Calculations on the gas-phase dissociation GaCpCl2⁺ (rearranged) → GaCl2⁺ + Cp with ωB97M-V//ωB97X-D3(BJ) (remark: not checked against measurements) yield a D(0 K) of 2.22 eV.
Calculations on a Zn atom (bonded to 5 O; 2.77 Å from the defect) at interstitial H (charge +1; as a hydroxyl; nearest metals Ga at 2.4 Å, Zn at 2.5 Å, Zn at 2.7 Å, Zn at 2.8 Å and Ga at 3.0 Å) in amorphous InGaZnO4 (a-InGaZnO4) with r2SCAN (remark: such values missed their lab check; a learned potential made the glass) yield a zinc-67 quadrupolar coupling C_Q of -33.7 MHz and an EFG asymmetry parameter η of 0.20.
With rev-vdW-DF2//r²SCAN+rVV10, we obtain for the reaction NH2* + aniline → NHPh* + NH3 (surface group's replacement) on amorphous Si2N2O with 1.7 NH2, 3.4 OH and 3.4 NH per nm² (1.18 nm² cell) (remark: not checked against measurements; a higher saddle may lie on the way; its edge-sharing tetrahedra may be unusually reactive; one patch of a glass that a learned potential made) an E_a (from the adsorbed state) of 1.54 eV, a transition-state energy relative to the separated reactants of 0.75 eV, an E_a,rev (from adsorbed products) of 1.34 eV and an overall energy barrier including desorption (largest rise from any state to a subsequent one) of 1.54 eV.
Calculations on an In atom (neighbours O at 2.03, 2.11, 2.13 and 2.38 Å; nearest metal In at 3.14 Å; 1.42 Å from the defect) with the most spin in its sphere at an O vacancy (charge +1; the missing O was bonded to 3 In and 1 Zn; nearest metals In at 1.4 Å, In at 2.5 Å, In at 2.6 Å, Zn at 2.6 Å and Zn at 3.6 Å) in amorphous 2:1:1 indium-gallium-zinc oxide with r2SCAN (remark: not checked against measurements; a learned potential made the glass; it may ionize in a larger cell; this method's Ga and In couplings were 30 to 70% too small in two measured radicals; the isotropic part lacks core polarization; this form is never the stable one in HSE06) yield a ¹¹⁵In Fermi contact hyperfine coupling of 3812 MHz, a ¹¹⁵In hyperfine coupling tensor principal component (smallest in magnitude) of 3762 MHz, a principal hyperfine parameter A_ii of ¹¹⁵In (second largest in magnitude) of 3764 MHz and a principal value of A(¹¹⁵In) with the largest magnitude of 3909 MHz.